Calculated properties

CaWO4 [I41/a], Bi substituting for Ca, 1 in 8 by HSE06 (remark: doubtful: it includes the strain energy of another functional's geometry) => substitution energy E_sub 7.16 eV
tetragonal Au2Cu2Sn [I4mm], Pt substitutional on Au (Pt_Au) (10-fold site), 1 out of 10 by GGA-PBEsol => substitution energy E_sub -0.27 eV
rhombohedral In3Se4 [R-3m], P substitutional on Se (P_Se) (3-fold site), 1 out of 16 by HSE06+D3(BJ) => substitution energy E_sub 1.40 eV
tetragonal YNiP2 [I-4m2], Te substitutional on P (Te_P), 1 out of 18 by PET-OMat-S (machine-learned potential) => substitution energy E_sub 1.18 eV
trigonal RuAgF6 [P-31c], Fe substitutional on Ru (Fe_Ru), 1 out of 6 by GGA-PBEsol => substitution energy E_sub -0.75 eV
tetragonal Ti2VAu [P4/mmm], Pt substitutional on Au (Pt_Au), 1 out of 8 by SevenNet-0 (machine-learned potential) => substitution energy E_sub -0.93 eV
L12-ordered CrPt3, Al substitutional on Cr (Al_Cr), 1 out of 8 by BEEF-vdW (remark: doubtful: it includes the strain energy of another functional's geometry) => substitution energy E_sub -1.59 eV
trigonal Nb5WC3 [P3m1], vanadium substitutional on W, 1 out of 4 by HSE06 => substitution energy E_sub -0.62 eV
tetragonal Cu2CdGeSe4, Ru substitutional on Cd (Ru_Cd), 1 out of 4 by PET-MAD-S 1.6 (machine-learned potential) => substitution energy E_sub 2.53 eV
orthorhombic CuSbS [Pnma], Nb substitutional on Sb (Nb_Sb), 1 out of 8 by GGA-PBEsol (remark: doubtful) => substitution energy E_sub 1.22 eV
cubic K3Bi [Fm-3m], Se substituting for Bi, 1 in 8 by r²SCAN (remark: doubtful) => substitution energy E_sub -0.65 eV
monoclinic potassium strontium cadmium oxide (K<sub>2</sub>SrCd<sub>2</sub>O<sub>4</sub>) [No. 12], Rb on the K site, 1 in 6 by PET-OMat-S+D3(BJ) (machine-learned potential) => substitution energy E_sub 0.19 eV
trigonal Sc2Se [P-3m1], P substitutional on Se (P_Se), 1 out of 9 by r2SCAN+SOC (remark: doubtful: it includes the strain energy of another functional's geometry) => substitution energy E_sub 0.43 eV
tetragonal CdGa2O4 [P-42m], Ge substitutional on Ga (Ge_Ga), 1 out of 8 by r2SCAN+D3(BJ) (remark: doubtful) => substitution energy E_sub 1.33 eV
monoclinic SrAgVO4 [P21/m], Ti substitutional on vanadium (Ti_V), 1 out of 4 by GGA-PBEsol => substitution energy E_sub 0.44 eV
monoclinic SnGe5 [P21], Sb substitutional on Ge (Sb_Ge) (site 5 of 5), 1 out of 20 by vdW-DF3-opt1 (remark: doubtful: it includes the strain energy of another functional's geometry) => substitution energy E_sub 0.23 eV
L12 TaRh3, Pd substitutional on Ta (Pd_Ta), 1 out of 8 by HSE06 => substitution energy E_sub 4.02 eV
monoclinic Zn2SiO5 [Cm], Al substitutional on Zn (Al_Zn), 1 out of 8 by GGA-PBEsol => substitution energy E_sub -3.44 eV
HfZrTi2N4 [P4/mmm], Mo substituting for Ti, 1 in 8 by HSE06 (remark: doubtful) => substitution energy E_sub 2.96 eV
A15 Nb3Te, Re substitutional on Nb (Re_Nb), 1 out of 24 by r²SCAN => substitution energy E_sub 1.36 eV
trigonal ScIn3Al4N8 [P3m1], Pb substitutional on In (Pb_In) (site 3 of 3), 1 out of 9 by MS-B86bl (remark: doubtful: it includes the strain energy of another functional's geometry) => substitution energy E_sub 2.20 eV
monoclinic Cd3Hg2Se2Te3 [Cm], Sb substitutional on Te (Sb_Te) (next to 4 Cd), 1 out of 9 by PET-OMat-S (machine-learned potential) => substitution energy E_sub 1.50 eV
hexagonal BaIr [P63/mmc], Pt substitutional on Ir (Pt_Ir) (site 1 of 2), 1 out of 16 by GGA-PBEsol => substitution energy E_sub -1.09 eV
YAg7Al5 [C2], Ge substituting for Al (next to 6 Ag and 4 Al), 1 in 10 by AM05 (remark: doubtful: it includes the strain energy of another functional's geometry) => substitution energy E_sub 0.45 eV
triclinic AgVO3 [P1], Zn substitutional on Ag (Zn_Ag) (site 2 of 4), 1 out of 8 by vdW-DF-cx (remark: doubtful: it includes the strain energy of another functional's geometry) => substitution energy E_sub -1.14 eV
tetragonal FePd5Au2 [I4/mmm], Os substitutional on Fe (Os_Fe), 1 out of 4 by TM (remark: doubtful: it includes the strain energy of another functional's geometry) => substitution energy E_sub 1.77 eV
NiCu2Al [P4/mmm], Ge substituting for Al, 1 in 8 by PET-OMat-S (machine-learned potential) => substitution energy E_sub 0.86 eV
tetragonal Ca3Al2O6 [I4/mmm], Se substitutional on O (Se_O) (next to 1 Al), 1 out of 30 by LDA (remark: doubtful: it includes the strain energy of another functional's geometry) => substitution energy E_sub 4.92 eV
orthorhombic ordered InP0.75Sb0.25 [Pmm2], Fe substitutional on In (Fe_In) (next to 2 P and 2 Sb), 1 out of 16 by GGA-PBEsol => substitution energy E_sub 1.32 eV
2H-InAs, Cr substitutional on In (Cr_In), 1 out of 18 by vdW-DF2 (remark: doubtful: it includes the strain energy of another functional's geometry) => substitution energy E_sub 0.85 eV
Ba2LaTaO6 [R-3], Sr substituting for La, 1 in 4 by OFR2 (remark: doubtful: it includes the strain energy of another functional's geometry) => substitution energy E_sub 3.83 eV
orthorhombic ordered CdS0.5Se0.5 [Pmm2], Te substitutional on S (Te_S) (site 2 of 2), 1 out of 6 by HSE06 (remark: doubtful: it includes the strain energy of another functional's geometry) => substitution energy E_sub 0.47 eV